{"compound": "amorphous InGaZnO4", "system": "O atom (neighbours Ga at 1.91 Å (which has 4 O), Ga at 1.94 Å (4 O), In at 2.20 Å (5 O), Zn at 2.24 Å (4 O); 3.59 Å from the defect) at an O vacancy (charge 0; the missing O was bonded to 1 In, 1 Ga and 2 Zn; nearest metals Ga at 1.7 Å, Zn at 1.8 Å, Zn at 2.3 Å, In at 2.4 Å and Zn at 3.2 Å)", "method": "HSE06 on r²SCAN geometries", "remark": "such values missed their lab check; a learned potential made the glass", "nuclear quadrupole coupling constant C_Q of ¹⁷O [MHz]": 3.27, "electric-field-gradient (EFG) asymmetry η": 0.83}